Simulation summary

According to hybrid DFT (HSE06), HgMg2F6 (space group R3, #146) has a ΔE_f of -2.90 eV/atom.

According to r2SCAN+rVV10, TlAgHgTe2 (space group Pnma) (no spin) has a bulk modulus K of 32 GPa.

At the hybrid DFT (HSE06) level, LuAcO3 (space group I4/mcm) shows a calculated minimum direct energy gap of 4.55 eV, a theoretical density of 9.83 g/cm3 and a formation energy with respect to competing phases of 72 meV per atom.

According to hybrid DFT (HSE06), Lu6Sr2O11 (space group Fdd2, #43) has a calculated E_gap of 4.84 eV.

According to r2SCAN+U, NiK2O3 (space group Imma, #74) has a ΔE_f of -1.23 eV/atom.

According to DFT (r2SCAN), Al8Cr4Ca (space group I4/mmm, #139) has a highest magnetic moment on any atom of 3.01 μ_B, a J_s of 0.00 T, a Fermi-level spin polarization magnitude of 0.0 % and an energy advantage of parallel spin alignment over the best alternative arrangement of -419 meV per magnetic atom.

According to r2SCAN+rVV10, Na2KPS4 (space group I-42m, #121) has a net magnetic moment μ of 0.00 μ_B/atom.

At the DFT (r2SCAN) level, NaAsTe2 (space group R-3m) (remark: the crystal is unstable) shows a negative of the reaction energy for O2 uptake of 5.89 eV per molecule.